Computed values

Task: estimate the detailed balance with unit sticking on rev-vdW-DF2 result for Al(Me-amd)(CH3)2 on the Rh(111) surface (Me-amd: N,N'-dimethylacetamidinate) (remark: this method missed its lab check on binding energies; some starts fell apart, so it may be short-lived).
Answer: common logarithm of the desorption rate coefficient k_des in s⁻¹ at 300 °C -0.3 and common logarithm of the desorption rate coefficient k_des in s⁻¹ at 400 °C 2.8